r2SCAN+rVV10 run on β-PbF2(111), reaction Pb* + 2 F* + 2 H(Me2amd)(g) → Pb vacancy + Pb(Me2amd)2(g) + 2 HF(g) (Me2amd = N,N'-dimethylacetamidinate) at a top Pb atom (originally bonded to 7 F), 1.35 nm² cell (remark: this method missed its lab check on which materials etch; may include a rearrangement of the surface; the vacancy's form may be peculiar to r2SCAN+rVV10) finished: overall reaction energy per atom removed = 3.32 eV
r2SCAN+rVV10 run on fluorinated rutile SnO2 (110) facet with 9.3 × 10¹⁴ F atoms/cm², reaction Sn* + 4 F* + 2 CO(g) → Sn vacancy + SnF4(CO)2(g) at a top Sn atom (originally bonded to 5 O and 1 F), 1.29 nm² cell (remark: not checked against measurements; sensitive to the slab's thickness) finished: overall reaction energy per atom removed = 5.33 eV
r2SCAN+rVV10 run on solid HfF4 (space group C2/c), etch reaction HfF4(s) + 2 N2H4(g) → HfF4(N2H4)2(g) finished: overall reaction energy per atom removed = 0.36 eV
rev-vdW-DF2//r2SCAN+rVV10 run on GaF3(01-12) surface at a six-coordinate site, reaction Ga* + 3 F* + 2 Si(CH3)3(OCH3)(g) → Ga vacancy + GaF(OCH3)2(g) + 2 SiF(CH3)3(g) at a top Ga atom (originally bonded to 6 F), 2.01 nm² cell (remark: r2SCAN+rVV10 missed its lab check on which materials etch) finished: overall reaction energy per atom removed = 3.03 eV
rev-vdW-DF2//r2SCAN+rVV10 run on CuCl (110), reaction Cu* + Cl* + CNCH3(g) → Cu vacancy + CuCl(CNCH3)(g) at a top Cu atom (originally bonded to 3 Cl), 1.60 nm² cell (remark: not checked against measurements; the whole slab distorted, so it may not be the real surface) finished: overall reaction energy per atom removed = 0.04 eV
RPBE//r2SCAN+rVV10 run on MgF2 (110), reaction Mg* + 2 F* + CH3SH(g) → Mg vacancy + MgF(SCH3)(g) + HF(g) at a top Mg atom (originally bonded to 5 F), 1.58 nm² cell (remark: r2SCAN+rVV10 missed its lab check on which materials etch) finished: overall reaction energy per atom removed = 5.03 eV
ωB97M-V//r2SCAN+rVV10 run on α-AlF3(01-12) with one added AlF3 unit, reaction Al* + 3 F* + 3 CH3COOH(g) → Al(CH3COO)3(g) + 3 HF(g) at the added Al atom (originally bonded to 5 F), 1.92 nm² cell (remark: r2SCAN+rVV10 missed its lab check on which materials etch) finished: overall reaction energy per atom removed = 2.89 eV
RPBE//r2SCAN+rVV10 run on pristine monoclinic ZrO2(-111), reaction Zr* + 4 CH3SH(g) → Zr vacancy holding 4 H + Zr(SCH3)4(g) at a top Zr atom (originally bonded to 6 O), 1.33 nm² cell (remark: r2SCAN+rVV10 missed its lab check on which materials etch) finished: overall reaction energy per atom removed = 1.23 eV